Simulation summary

## V2ZnSrO7 (P2_1/c, No. 14), (100)-oriented surface, terminated by O over O and SrZnVO2
DFT-r2SCAN results
out-of-plane displacement of outer oxygen atoms (positive away from the slab centre): -0.08 Å

## CuRbO2 (Cmcm, No. 63), (100)-oriented surface, terminated by CuRbO2 over CuRbO2
DFT-r2SCAN results
out-of-plane displacement of outer copper atoms (positive away from the slab centre): -0.18 Å
out-of-plane displacement of outer oxygen atoms (positive away from the slab centre): -0.21 Å
out-of-plane displacement of outer rubidium atoms (positive away from the slab centre): 0.00 Å

## La2Pd3Al5 (Ibam), (010) surface, ending in Al over LaPd
DFT-r2SCAN results
out-of-plane displacement of outer aluminum atoms (positive away from the slab centre): -0.62 Å

## FeHoO3 perovskite, (100)-oriented surface, terminated by 2 O over Ho
r2SCAN+U results
out-of-plane displacement of outer oxygen atoms (positive away from the slab centre): -0.24 Å